Computed values

RbHgPd2F8 (space group P-1)
functional: r2SCAN meta-GGA
conduction-band density-of-states effective mass: 8.0 m_0
effective DOS Nc (T = 300 K): 5.6e+20 cm^-3
E(next same-spin CB) − E(lowest CB): 1.54 eV
separation between the spin-up and spin-down conduction band minima: 1.44 eV
valence-band hole effective mass: 6.6 m_0
hole DOS effective mass: 5.0 m_0

C2H4N8O6 (space group P-1)
functional: r²SCAN+rVV10
CBM effective mass: 20.00 m_0

C6H4Cl2CoN2 (space group Pnma)
functional: r²SCAN+rVV10
b-axis electron effective mass: 7.0 m_0

CaYCuZn (space group P4mm)
functional: r2SCAN meta-GGA
wavelength at the reflectance minimum: 440 nm
R at the reflectance dip: 39 %

YAgNpS4 (space group Imma)
functional: r²SCAN+rVV10 shifted to the HSE06 gap
index of refraction for a-polarized light (589 nm): 2.57
refractive index nb at 589 nm: 2.76
refractive index at 589 nm for light polarized along c: 2.64

NiRu5Ga6 (space group Immm)
functional: r2SCAN meta-GGA
ρλ product along the least favorable axis: 12.8 ×10⁻¹⁶ Ω m²

Y3Ge4 (space group Cmcm)
functional: r2SCAN meta-GGA
DOS at the Fermi level: 0.28 per eV per atom

NaAg5Cl12 (space group P-1)
functional: r²SCAN+rVV10
CBM effective mass: 22.00 m_0